First-principles data

SevenNet-0 (machine-learned potential) predicts that CdNiS2 [P3m1] has a V/N of 20.3 A^3/atom.